elementary step RhCl(PF3)2* → Rh(PF3)2* + Cl* on CH3-covered Rh(211) with 7.9 preadsorbed CH3 per nm², 1.78 nm² of surface per periodic cell by harmonic transition-state theory on rev-vdW-DF2 (remark: this method missed its lab check on clean surfaces' barriers; the barrier may be too high, as the path starts above the reactants' lowest state; the saddle has no imaginary mode on a rigid slab; the layer rearranges into a higher form than its reference, and a lower one may exist; the search may have missed a lower arrangement of the layer; may be too fast, as any rise to the separated fragments isn't counted) → log10 of the reaction probability per collision from the gas (300 °C, if the layer doesn't block it) -4.6
the reaction Ru(cymene)(chd)* → Ru(cymene)* + chd* on Ru(10-15) precovered with 5.9 O per nm², 1.69 nm² cell, chd: 1,3-cyclohexadiene, cymene: p-cymene by harmonic transition-state theory on r2SCAN+rVV10//rev-vdW-DF2 (remark: the same calculation in rev-vdW-DF2 missed its lab check on clean surfaces' barriers; the barrier may be far too high, as the path may not begin at the reactant's lowest pose; the layer rearranges into a higher form than its reference, and a lower one may exist; the search may have missed a lower arrangement of the layer; may be too fast, as any rise to the separated fragments isn't counted) → log10 of the reaction probability per collision from the gas (300 °C, if the layer doesn't block it) 0.0